Q: What does DFT-PBEsol give for ScPt₂In (space group P4/mmm, No. 123)?
A: The DOS near E_F (about ±0.2 eV) is 0.432 states/eV per atom, the avg. Fermi velocity v_F is 5.667 10⁵ m/s, the Hill-averaged shear modulus G_H is 49.75 GPa, the Hill-averaged Young's modulus is 135.2 GPa, the C11 is 194.3 GPa and the C12 is 158.6 GPa.

Task: estimate the DFT-r2SCAN result for a neutral thallium-on-chlorine antisite (Tl_{Cl}) (site 2 of 2) in AgCuTl₂Cl₆ (space group I4/mmm, No. 139) (supercell size: 30 atoms).
Answer: DOS near E_F (about ±0.4 eV) 0.244 states/eV per atom

Q: What does DFT-HSE06 give for a neutral fluorine vacancy (V_{F}) in a sheet of ZrP₂O₆F₂ (relative to the pure elements, supercell of 33 atoms)?
A: The ΔE_f is 5.43 eV.

Task: estimate the DFT-r2SCAN result for a HgGeSe(010) slab (space group P2₁/m, No. 11) (5.9-Å-thick slab).
Answer: electron affinity (EA) 4.10 eV

Task: estimate the rVV10 result for a neutral titanium vacancy (V_{Ti}) in TiN₃Cl₃ (space group P-1, No. 2) (relative to the pure elements, supercell of 28 atoms).
Answer: ΔE_f 9.67 eV

Task: estimate the PET-OMat-S (machine-learned potential) result for In₅GeSe₂S₂ (space group C2/m, No. 12).
Answer: Hill-averaged shear modulus G_H 21.12 GPa, Hill-averaged Young's modulus 53.87 GPa, frequency of the highest optical mode at Γ in the computed cell 187.0 cm-1, Poisson's ratio (Hill) 0.275, v_L (polycrystal) 3.387 km s⁻¹ and isotropic aggregate V_S 1.887 km s⁻¹

In the lab, undoped PbS (cubic, Fm-3m) shows a band gap of 0.41 eV (298 K).
Q: What does DFT (LDA) give for molybdenum incorporated on the lead sublattice (Mo_{Pb}) in galena (lead(II) sulfide) (1-in-16 replacement) (remark: doubtful: the moment doesn't fit the electron count, so bands are partly filled on this k-mesh)?
A: The calculated max. energy gap near E_F is 0.311 eV and the calculated E_gap (HOMO-LUMO) is 0.000 eV.

Q: What does DFT-PBEsol give for the (11-20) surface of TaWMo2C4 (space group P3m1) (4.4 Å film)?
A: The surface energy γ is 3.69 J m-2.